Calculated properties

ordered PbGe0.5Sn0.5 (P3m1); GGA-PBEsol; mass density: 7.527 g/cm^3; average nearest-neighbor distance: 2.752 Å; lattice parameter a: 4.192 Å; lattice constant c: 8.783 Å; avg. NN distance at the Pb site (4 neighbors): 3.087 Å